First-principles data

1. C15 Laves phase CeIr2, (1 1 0) face: PBEsol surface energy per unit area 2.1 J m⁻²
2. KSr2Si3O8(OH) [P-1]: r2SCAN net spin moment 0.0 Bohr magnetons per atom
3. orthorhombic cesium strontium chloride (CsSrCl3) [Pnma, orthorhombic], start: r²SCAN: GW (G0W0 from r2SCAN) computed Eg 8.6 eV
4. tetragonal Hf2NbPb [P42/mmc, tetragonal]: r2SCAN formation energy from the elements 0.0 eV/atom
5. triclinic Ba7Sr8TaO4(O2)14 [P1, triclinic], (0 0 1) face: r2SCAN surface energy per unit area 0.5 J m⁻²
6. tetragonal CuPN2 [I-42d, tetragonal], (1 0 2) face: HSE06, as a correction to r2SCAN+rVV10 (remark: a learned potential puts a cut that couldn't be used 0.13 J/m² lower) ionisation potential at the HSE06 level 5.97 eV, hybrid-functional (HSE06) electron affinity at the most stable facet 2.72 eV
7. Y3BiO6 [R-3], start: r²SCAN: G0W0 from r2SCAN smallest direct quasiparticle gap from G0W0 on top of r2SCAN 4.40 eV, minimum direct gap minus fundamental gap from G0W0 on top of r2SCAN 0.00 eV
8. ZnScGaO4 [R3m]: HSE06 formation energy from the elements -2.5 eV/atom
9. orthorhombic NbSe5 [Cmcm, orthorhombic]: optB86b-vdW net spin moment 0.0 Bohr magnetons per atom
10. monoclinic Sr5Ge2N6 [C2/c, monoclinic]: r2SCAN+rVV10 single-particle level of the hole polaron measured from the VBM 0.73 eV, hole self-trapping energy 0.19 eV
11. hexagonal SrAu5 [P6/mmm, hexagonal]: r2SCAN+rVV10 computed Eg 0.0 eV
12. Ti6CN [P-31c]: PBEsol shear modulus G 56 GPa, elastic modulus 151 GPa